Relaxed structures from a DFT study of Cd on In's site at the P core of the 30° Shockley partial in InP (F-43m)

They can include metastable forms and reference structures, such as a clean host or a free molecule. Learned potentials proposed many of the starting structures, and made any amorphous part.

The defect in the dipole's cell (CdIn287P288, net moment 1 μB), relaxed in r2SCAN:
576
Lattice="22.3452 -20.4671 0.9988 21.172 20.4671 -0.9253 0 0 16.707" pbc="T T T"
P 13.007 9.786 -0.403
In 27.545 7.225 -0.251
P 27.514 9.777 -0.255
In 15.434 10.628 -0.276
In 29.907 10.65 -0.339
P 15.467 13.193 -0.253
P 17.896 6.389 -0.227
P 25.142 6.374 -0.193
In 20.313 7.227 -0.19
P 20.285 9.782 -0.207
In 22.698 10.629 -0.201
P 22.7 13.182 -0.163
In 17.893 14.041 -0.175
In 25.106 14.037 -0.197
In 25.212 3.822 -0.13
P 17.967 16.6 -0.084
P 25.13 16.583 -0.115
In 20.395 17.469 -0.058
In 15.864 0.445 0.027
In 22.937 0.414 0.028
P 13.536 -0.477 0.122
In 27.994 -2.985 0.242
In 13.539 -3.029 0.285
P 30.528 -7.232 0.395
P 32.973 -3.747 0.377
In 11.175 -6.564 0.477
In 32.947 -6.334 0.488
P 11.226 -4.057 0.485
P 8.736 -7.282 0.623
In 6.345 -2.99 0.727
In 35.415 -2.947 0.842
P 6.414 -0.465 0.881
In 4.102 0.442 0.986
P 42.953 -0.439 1.097
In 40.564 0.427 1.157
P 35.629 -0.404 1.265
P 4.429 2.988 1.255
In 6.895 3.809 1.363
P 6.925 6.382 1.429
In 35.945 3.903 1.514
P 9.964 -0.616 1.582
P 35.974 6.447 1.555
In 9.359 7.2 1.624
P 11.89 2.915 1.729
P 33.536 3.137 1.707
In 31.144 7.292 1.703
P 31.133 9.833 1.73
In 11.795 10.666 1.666
In 14.289 3.821 1.846
P 14.246 6.383 1.766
P 28.762 6.39 1.831
P 16.655 9.788 1.823
In 26.313 10.635 1.841
In 28.815 3.835 1.895
P 21.525 6.378 1.906
In 16.667 7.228 1.851
In 23.935 7.227 1.897
P 23.906 9.781 1.884
In 19.075 10.633 1.88
P 19.094 13.192 1.917
P 26.311 13.186 1.876
In 21.511 14.048 1.934
P 31.287 -0.454 2.026
P 19.183 2.977 1.956
P 26.424 2.969 1.963
In 21.593 3.823 1.972
P 21.572 16.604 2.026
In 23.988 17.476 2
P 24.175 -0.443 2.115
In 12.223 0.384 2.117
In 19.345 0.427 2.136
In 26.57 0.417 2.081
P 16.947 -0.424 2.183
P 19.533 -17.482 2.293
In 21.948 -16.621 2.251
P 22.011 -14.062 2.337
In 24.432 -13.216 2.347
In 21.995 -6.393 2.34
P 21.928 -3.837 2.263
In 17.095 -2.977 2.296
In 24.339 -2.994 2.274
In 33.531 0.668 2.264
In 17.209 -13.185 2.396
P 24.448 -10.654 2.375
P 17.204 -10.634 2.424
In 19.614 -9.791 2.376
In 26.869 -9.811 2.422
P 19.584 -7.236 2.356
P 26.857 -7.248 2.389
In 14.748 -6.397 2.443
P 14.703 -3.843 2.402
P 29.234 -3.838 2.363
In 9.954 -3.052 2.447
In 31.656 -2.971 2.41
In 29.279 -6.401 2.464
P 31.728 -10.686 2.564
In 12.375 -9.811 2.564
P 12.355 -7.266 2.604
P 34.164 -7.221 2.603
In 7.535 -6.407 2.718
In 36.6 -6.407 2.824
P 7.556 -3.866 2.778
Cd 7.83 0.443 2.819
P 36.661 -3.843 2.911
In 39.112 -3.013 3.012
P 2.982 -0.434 3.1
P 39.37 -0.462 3.231
In 0.599 0.433 3.155
In 36.997 0.392 3.326
P 8.149 2.932 3.428
P 37.11 2.967 3.564
In 10.563 3.736 3.742
P 10.597 6.325 3.732
In 34.778 7.278 3.661
In 32.362 4 3.81
P 32.347 6.52 3.797
In 13.005 7.219 3.835
P 13.011 9.794 3.775
In 29.926 10.664 3.83
In 27.553 7.242 3.921
P 27.526 9.794 3.92
In 15.434 10.639 3.902
P 15.459 13.204 3.926
P 15.524 2.973 3.971
P 30.027 2.975 3.973
In 17.947 3.817 4.028
In 25.214 3.826 4.044
P 17.888 6.375 3.952
P 25.152 6.38 3.982
In 20.305 7.223 3.988
P 20.287 9.781 3.969
In 22.701 10.636 3.975
P 22.717 13.193 4.012
In 17.886 14.042 4.008
In 25.128 14.058 3.976
In 30.103 0.404 4.132
P 22.815 2.97 4.068
P 17.948 16.6 4.108
P 25.194 16.612 4.061
In 20.373 17.465 4.122
P 27.728 -0.456 4.207
P 20.585 -0.437 4.21
In 15.648 0.427 4.231
In 22.976 0.42 4.196
P 23.138 -17.476 4.336
In 25.57 -16.627 4.345
In 20.717 -2.989 4.347
In 18.335 -16.621 4.392
P 25.636 -14.063 4.438
In 20.806 -13.207 4.43
P 23.209 -7.244 4.437
In 18.377 -6.391 4.447
P 18.317 -3.838 4.376
P 25.563 -3.848 4.382
In 27.981 -3.001 4.426
P 13.214 -0.432 4.356
P 18.394 -14.061 4.471
In 28.063 -13.216 4.507
P 20.816 -10.648 4.462
P 28.091 -10.649 4.522
In 16.004 -9.793 4.523
In 23.232 -9.803 4.459
P 15.975 -7.244 4.513
In 25.627 -6.405 4.466
In 13.463 -2.98 4.468
P 13.604 -10.651 4.618
In 30.519 -9.804 4.633
P 30.531 -7.226 4.572
P 32.987 -3.743 4.553
In 11.108 -6.342 4.661
In 32.952 -6.331 4.664
P 11.045 -3.756 4.666
P 8.732 -7.255 4.792
In 6.432 -2.957 4.916
In 35.451 -2.988 5.007
P 6.721 -0.423 5.01
In 4.312 0.417 5.15
In 33.566 0.661 5.203
P 42.883 -0.442 5.287
P 35.811 -0.468 5.438
In 40.501 0.431 5.363
P 4.455 2.982 5.422
In 6.902 3.826 5.464
P 6.931 6.392 5.602
In 35.966 3.905 5.666
P 35.98 6.448 5.736
In 9.365 7.204 5.787
In 11.796 10.669 5.843
P 11.836 2.894 5.921
P 33.569 3.113 5.859
P 14.231 6.361 5.946
In 31.139 7.302 5.905
P 31.13 9.841 5.911
In 14.263 3.793 6.033
In 28.806 3.84 6.042
P 28.757 6.395 6.005
In 16.655 7.215 6.027
P 16.651 9.778 5.997
In 26.31 10.626 6.016
P 19.189 2.976 6.128
P 26.417 2.97 6.138
In 21.598 3.822 6.146
P 21.527 6.376 6.08
In 23.936 7.224 6.069
P 23.903 9.777 6.06
In 19.072 10.626 6.055
P 19.097 13.186 6.089
P 26.3 13.176 6.057
In 21.513 14.046 6.105
P 31.456 -0.394 6.198
P 21.576 16.603 6.192
In 23.989 17.482 6.154
P 16.965 -0.435 6.275
P 24.155 -0.446 6.309
In 19.358 0.425 6.268
In 26.543 0.417 6.287
In 21.935 -16.616 6.428
P 21.926 -3.839 6.449
P 19.519 -17.479 6.472
P 22.006 -14.058 6.513
In 24.425 -13.205 6.521
P 19.582 -7.236 6.54
In 21.994 -6.395 6.522
P 14.706 -3.855 6.525
P 29.256 -3.819 6.537
In 17.096 -2.986 6.45
In 24.336 -2.997 6.456
In 17.214 -13.184 6.572
P 17.206 -10.633 6.608
P 24.448 -10.645 6.551
In 19.615 -9.791 6.556
In 26.871 -9.801 6.601
P 26.865 -7.238 6.566
In 14.755 -6.407 6.599
In 29.289 -6.387 6.641
In 31.679 -2.929 6.58
In 12.087 0.407 6.551
P 31.73 -10.683 6.74
In 12.375 -9.816 6.697
P 12.357 -7.271 6.687
P 34.163 -7.219 6.782
In 7.529 -6.446 6.903
In 9.922 -3.092 6.903
In 36.597 -6.403 7.013
P 7.527 -3.906 6.995
P 36.647 -3.839 7.116
In 39.091 -2.994 7.2
P 2.992 -0.424 7.196
In 7.645 0.431 7.226
In 0.606 0.437 7.281
P 39.294 -0.438 7.445
In 36.909 0.467 7.574
P 8.083 2.955 7.595
P 9.917 -0.622 7.739
P 37.1 3.014 7.753
In 34.765 7.288 7.836
In 10.549 3.733 7.942
P 10.573 6.318 7.909
In 32.36 3.904 7.961
P 32.358 6.453 7.963
In 12.992 7.21 8.011
P 13.006 9.787 7.95
In 29.909 10.645 8.012
P 15.554 2.976 8.142
P 29.999 3.002 8.14
P 17.895 6.388 8.127
In 27.545 7.225 8.102
P 20.286 9.783 8.147
P 27.514 9.777 8.098
In 15.433 10.628 8.077
P 15.467 13.193 8.1
In 30.184 0.461 8.244
P 22.81 2.967 8.247
In 17.964 3.835 8.199
In 25.212 3.821 8.223
P 25.142 6.374 8.161
In 20.312 7.228 8.163
In 22.699 10.631 8.152
P 22.702 13.186 8.19
In 17.893 14.041 8.179
In 25.109 14.04 8.154
P 25.132 16.592 8.238
P 17.965 16.6 8.271
In 20.392 17.47 8.295
P 20.535 -0.433 8.392
P 27.796 -0.436 8.362
In 15.852 0.441 8.382
In 22.937 0.414 8.381
P 23.141 -17.474 8.504
In 25.572 -16.618 8.499
In 20.7 -2.985 8.523
P 13.515 -0.479 8.479
In 18.34 -16.614 8.577
P 25.634 -14.058 8.607
In 20.808 -13.205 8.609
P 20.821 -10.646 8.64
In 23.236 -9.8 8.638
P 23.216 -7.242 8.613
In 18.363 -6.388 8.625
In 25.634 -6.398 8.642
P 18.294 -3.832 8.554
P 25.577 -3.839 8.557
In 13.545 -3.033 8.638
In 27.994 -2.985 8.596
P 18.397 -14.056 8.65
In 28.062 -13.219 8.68
P 28.09 -10.651 8.7
In 15.988 -9.791 8.7
P 15.956 -7.237 8.693
P 32.973 -3.746 8.732
P 13.577 -10.627 8.793
In 30.518 -9.807 8.81
P 30.528 -7.23 8.75
In 11.177 -6.563 8.83
In 32.947 -6.333 8.842
P 11.225 -4.05 8.833
P 8.739 -7.285 8.971
In 6.352 -3.005 9.091
In 35.415 -2.946 9.195
P 6.391 -0.446 9.249
In 4.059 0.463 9.352
P 42.947 -0.438 9.453
In 40.558 0.427 9.511
P 35.627 -0.403 9.617
P 4.408 3 9.606
In 6.864 3.826 9.669
P 6.921 6.387 9.785
In 35.945 3.902 9.867
P 35.974 6.446 9.907
P 9.972 -0.639 9.982
In 9.36 7.198 9.974
In 11.794 10.664 10.02
P 11.89 2.92 10.073
P 33.535 3.137 10.06
P 14.243 6.381 10.118
In 31.145 7.289 10.056
P 31.134 9.83 10.082
In 14.298 3.822 10.198
In 28.815 3.834 10.249
P 28.762 6.389 10.184
In 16.666 7.227 10.205
In 23.934 7.225 10.25
P 16.654 9.787 10.176
P 23.905 9.78 10.238
In 19.074 10.632 10.233
In 26.312 10.63 10.194
P 26.307 13.183 10.229
P 19.184 2.976 10.308
P 26.424 2.969 10.316
In 21.594 3.822 10.325
P 21.525 6.377 10.259
P 19.093 13.191 10.271
In 21.51 14.046 10.288
P 31.286 -0.454 10.379
In 26.57 0.417 10.434
P 21.568 16.603 10.38
In 23.983 17.47 10.354
P 16.947 -0.427 10.532
P 24.175 -0.443 10.467
In 12.242 0.407 10.487
In 19.346 0.426 10.486
P 19.531 -17.481 10.647
In 21.944 -16.619 10.604
P 21.928 -3.838 10.616
In 17.101 -2.98 10.648
In 24.339 -2.995 10.627
In 33.53 0.668 10.62
P 22.007 -14.06 10.691
In 17.209 -13.186 10.748
In 24.427 -13.213 10.7
P 24.446 -10.652 10.73
In 19.614 -9.791 10.728
P 19.584 -7.237 10.709
P 26.856 -7.246 10.744
In 21.996 -6.393 10.694
P 29.234 -3.838 10.717
P 17.204 -10.635 10.777
In 26.867 -9.808 10.779
In 14.753 -6.403 10.795
In 29.278 -6.401 10.819
P 14.71 -3.848 10.752
In 9.963 -3.104 10.82
In 31.656 -2.971 10.764
P 31.727 -10.689 10.919
In 12.377 -9.817 10.914
P 12.36 -7.271 10.952
P 34.163 -7.224 10.957
In 7.537 -6.436 11.069
P 7.561 -3.889 11.129
In 36.598 -6.408 11.178
In 7.824 0.426 11.169
P 36.659 -3.844 11.265
In 39.109 -3.014 11.366
P 2.967 -0.438 11.46
In 0.582 0.434 11.514
P 39.366 -0.462 11.585
In 36.993 0.392 11.68
P 8.136 2.928 11.746
P 37.108 2.967 11.918
In 34.778 7.276 12.014
In 10.594 3.717 12.107
P 10.584 6.306 12.086
P 13.006 9.784 12.128
In 32.362 3.999 12.164
P 32.347 6.52 12.151
In 12.999 7.207 12.19
In 29.928 10.655 12.184
P 15.527 2.97 12.324
P 30.027 2.975 12.326
P 17.887 6.375 12.305
P 25.152 6.379 12.335
In 20.305 7.223 12.341
In 27.554 7.24 12.275
P 20.287 9.781 12.323
P 27.526 9.792 12.273
In 15.43 10.633 12.255
In 22.701 10.635 12.329
P 15.456 13.199 12.279
In 25.128 14.054 12.333
P 22.816 2.97 12.421
In 17.95 3.817 12.381
In 25.214 3.825 12.397
P 22.717 13.193 12.365
In 17.883 14.039 12.361
P 25.194 16.613 12.414
In 22.978 0.419 12.548
In 30.102 0.403 12.485
P 17.945 16.598 12.461
In 20.369 17.463 12.477
P 27.728 -0.455 12.561
P 20.587 -0.437 12.56
In 15.661 0.424 12.584
P 23.132 -17.475 12.691
In 18.333 -16.62 12.747
In 25.56 -16.619 12.703
P 18.318 -3.839 12.73
P 25.562 -3.847 12.736
In 20.719 -2.989 12.7
P 13.228 -0.439 12.708
P 18.392 -14.06 12.825
P 25.63 -14.059 12.794
In 20.804 -13.206 12.785
P 20.814 -10.647 12.817
In 23.23 -9.802 12.814
P 23.207 -7.243 12.791
In 18.378 -6.393 12.8
In 25.626 -6.404 12.821
In 13.476 -2.989 12.82
In 27.98 -3 12.78
In 28.058 -13.218 12.866
P 28.09 -10.651 12.877
In 16.004 -9.795 12.876
P 15.976 -7.246 12.867
P 30.53 -7.229 12.926
P 32.986 -3.744 12.907
P 13.604 -10.653 12.971
In 30.518 -9.807 12.988
In 11.117 -6.363 13.015
In 32.951 -6.333 13.018
P 11.063 -3.779 13.025
P 8.736 -7.264 13.147
In 6.441 -2.998 13.263
In 35.45 -2.989 13.361
P 6.739 -0.442 13.354
In 4.297 0.418 13.497
P 42.874 -0.444 13.643
In 33.566 0.66 13.554
In 40.494 0.432 13.718
P 35.811 -0.469 13.794
P 4.45 2.976 13.774
In 6.895 3.803 13.844
P 6.934 6.372 13.949
In 35.964 3.905 14.021
P 35.979 6.448 14.091
In 9.366 7.195 14.148
P 33.568 3.112 14.213
In 11.794 10.665 14.197
P 11.844 2.883 14.282
P 14.23 6.358 14.301
In 31.138 7.301 14.26
P 16.649 9.777 14.35
P 31.13 9.84 14.268
In 14.269 3.791 14.388
In 28.806 3.84 14.396
P 21.527 6.376 14.433
P 28.757 6.394 14.359
In 16.655 7.215 14.381
In 23.936 7.223 14.422
P 23.903 9.776 14.413
In 19.071 10.625 14.409
In 26.31 10.624 14.37
P 19.096 13.184 14.443
P 26.301 13.173 14.412
P 19.191 2.976 14.482
P 26.417 2.969 14.492
In 21.599 3.822 14.5
In 21.512 14.044 14.46
P 21.575 16.601 14.543
In 23.989 17.479 14.513
P 16.975 -0.436 14.628
P 31.456 -0.394 14.552
In 19.365 0.426 14.62
In 26.543 0.417 14.641
P 24.155 -0.445 14.663
P 19.518 -17.478 14.827
In 21.934 -16.615 14.787
P 21.925 -3.839 14.804
In 17.099 -2.987 14.805
In 24.336 -2.996 14.81
P 22.003 -14.057 14.868
In 17.213 -13.184 14.927
In 24.422 -13.205 14.881
P 24.447 -10.645 14.905
In 19.614 -9.79 14.911
P 19.581 -7.235 14.895
P 26.864 -7.238 14.919
In 21.993 -6.394 14.876
P 14.71 -3.857 14.882
P 29.256 -3.82 14.89
In 31.678 -2.929 14.933
In 12.1 0.389 14.901
P 17.204 -10.632 14.963
In 26.87 -9.802 14.957
P 12.361 -7.279 15.045
In 14.757 -6.409 14.954
In 29.288 -6.387 14.994
P 31.729 -10.692 15.094
In 12.376 -9.822 15.052
P 34.162 -7.223 15.135
In 7.531 -6.452 15.256
P 7.534 -3.915 15.347
In 9.934 -3.107 15.253
In 36.595 -6.406 15.366
P 36.646 -3.842 15.47
P 2.993 -0.428 15.543
In 39.09 -2.996 15.554
In 0.608 0.436 15.629
In 7.676 0.423 15.606
P 39.293 -0.439 15.801
In 36.909 0.467 15.928
P 8.092 2.95 15.958
P 9.948 -0.641 16.054
P 37.1 3.014 16.107
In 34.764 7.289 16.191
In 10.56 3.726 16.308
In 32.36 3.904 16.315
P 10.575 6.314 16.267
P 32.357 6.454 16.318
In 12.992 7.209 16.368
P 15.556 2.979 16.498
P 29.999 3.002 16.494
In 30.184 0.461 16.598
P 22.81 2.967 16.601
In 17.965 3.837 16.553
P 20.536 -0.432 16.748
P 27.796 -0.436 16.716
P 23.146 -17.475 16.857
In 18.339 -16.614 16.932
In 25.581 -16.627 16.871
P 18.293 -3.831 16.911
P 25.576 -3.839 16.91
In 20.699 -2.984 16.878
P 18.396 -14.056 17.005
P 25.637 -14.064 16.959
In 20.808 -13.204 16.965
In 28.068 -13.23 17.035
P 28.092 -10.66 17.049
P 20.82 -10.646 16.994
In 23.236 -9.8 16.993
P 23.216 -7.241 16.967
In 18.362 -6.387 16.98
In 25.634 -6.398 16.995
In 15.987 -9.789 17.056
P 15.954 -7.235 17.05
P 13.576 -10.626 17.151
In 30.517 -9.81 17.163
